Calculated properties

With hybrid DFT (HSE06), we obtain for niobium incorporated on the hafnium sublattice complexed with strontium incorporated on the hafnium sublattice (NbHf–SrHf) in m-HfO₂ (charge -2, spin 1/2, about C1 symmetry, nucleus: Hf with 7 O at 2.04 to 2.25 Å, 3.55 Å from the atom with the most spin) a Voronoi spin population of the atom of 0.001 electrons and a d-orbital spin population in the atom's PAW sphere of 0.001 electrons.
With hybrid DFT (HSE06), we obtain for palladium incorporated on the silicon sublattice (PdSi) in beta-Si₃N₄ (charge +1, spin 1/2, about Cs symmetry, nucleus: Pd with 4 N at 1.83 to 1.98 Å, part of the defect and with the most spin) a Voronoi spin population of the atom of 0.338 electrons, a l = 0 projected spin population in the atom's PAW sphere of -0.003 electrons, a l = 1 component of the spin population in the atom's PAW sphere of 0.041 electrons, a d-orbital spin population in the atom's PAW sphere of 0.270 electrons and a f-electron spin density integrated over the atomic PAW sphere of 0.002 electrons.
With PBEsol on HSE06 geometries, we obtain for fluorine incorporated on the oxygen sublattice complexed with niobium incorporated on the zirconium sublattice (FO–NbZr) in monoclinic ZrO₂ (charge 0, spin 1, on the O site with 3 Zr at a mean 2.09 Å, about C1 symmetry, nucleus: Nb with 6 O at 2.09 to 2.28 Å and 1 F at 2.22 Å, part of the defect and with the most spin) a Voronoi spin population of the atom of 1.307 electrons.
With r2SCAN on HSE06 geometries, we obtain for tungsten incorporated on the hafnium sublattice (WHf) in ordered Hf₀.₅Zr₀.₅O₂ in Pc (polar orthorhombic phase, Hf and Zr in alternate (001) planes, charge 0, spin 1, about C1 symmetry, nucleus: Zr with 7 O at 2.04 to 2.26 Å, 3.44 Å from the atom with the most spin) a Voronoi spin population of the atom of 0.006 electrons.